Computed values

Task: estimate the HSE06 result for Rb3WF8 (space group Cmc21).
Answer: maximum absolute site-projected moment within W spheres 0.48 μ_B

Q: What does HSE06 give for CrO2 (space group Pnma)?
A: The maximum absolute site-projected moment within Cr spheres is 1.79 μ_B and the maximum absolute site-projected moment within O spheres is 0.11 μ_B.